| crystal | symmetry | functional | result |
|---|---|---|---|
| InAu$_6$Y$_2$ | P$\bar{3}$m1, #164 | r2SCAN | avg. Bader charge (Y) 1.89 e; avg. Bader charge (Au) -0.74 e; avg. Bader charge (In) 0.68 e |
| CrTa$_3$P$_6$O$_{24}$ | R3, #146 | r2SCAN+U shifted to the HSE06 gap | direct optical absorption onset E$_{onset}$ at 1 μm⁻¹ 4.82 eV; calculated optical absorption onset relative to E$_g$ 0.05 eV; direct optical absorption onset E$_{onset}$ at 10 μm⁻¹ 5.78 eV; optical absorption coefficient for vertical transitions at a wavelength of 589 nm 0.00 per μm; ideal solar cell efficiency for a 0.5 μm thick absorber with direct absorption only 0.0 % |
| ZnCu$_{10}$ | C2/m, #12 | r2SCAN | shortest Cu–Cu bond length 2.52 Å; Cu–Zn nearest-neighbor distance 2.55 Å |
| Ag$_2$MgCa$_6$ | Immm, #71 | r2SCAN | elastic shear modulus 11.1 GPa; Young's modulus 29.2 GPa; Poisson's ratio 0.31; density 2.69 g cm⁻³; incompressibility K 25.9 GPa; elastic anisotropy index Aᵁ 0.07 |
| C$_5$H$_{11}$GdO$_8$ | P2$_1$/m, #11 | r2SCAN+rVV10 | energy separation between the spin-up and spin-down valence band maxima 0.11 eV; opposite-spin conduction band edge above the CBM 0.29 eV |
| ZnAg$_2$MgY$_4$ | R$\bar{3}$m, #166 | r2SCAN | unscreened plasma energy of the conduction electrons 3.81 eV; lowest principal unscreened plasma frequency 3.75 eV; energy of the lowest-lying plasmon 11.51 eV; plasmonic figure of merit −ε′/ε″ at 633 nm 0.13; solar absorptivity of the opaque material 45 %; daylight transmittance of a 10 nm film 38 % |
| La$_2$LiKBr$_8$ | P2/m, #10 | r2SCAN+rVV10 shifted to the HSE06 gap | direct optical absorption onset E$_{onset}$ at 1 μm⁻¹ 4.80 eV; calculated optical absorption onset relative to E$_g$ 0.14 eV; direct optical absorption onset E$_{onset}$ at 10 μm⁻¹ 5.02 eV; optical absorption coefficient for vertical transitions at a wavelength of 589 nm 0.00 per μm; ideal solar cell efficiency for a 0.5 μm thick absorber with direct absorption only 0.0 % |
| alpha-Li$_4$ZnP$_2$O$_8$ | - | r2SCAN | bulk modulus K 65 GPa |